r2SCAN meta-GGA gives Zn16SbS15 (space group I-43m) a volume of 20.1 Å³/atom.

r2SCAN+rVV10 predicts that the calcium iridium silicide CaIr2Si2 (space group I4/mmm) has a volume of 16.5 Å³/atom.

r2SCAN meta-GGA gives the cadmium zinc selenide CdZn3Se4 (space group P-43m) a volume of 24.1 Å³/atom.

DFT (PBEsol) predicts that the sodium lutetium palladium sulfide Na7Lu8PdS16 (space group R3m) has a volume of 21.1 Å³/atom.

r2SCAN+rVV10 gives Y2SnTe (space group P4/mmm) a volume of 29.5 Å³/atom.

r2SCANh predicts that Ga16PN15 (space group P3m1) has a volume of 11.8 Å³/atom.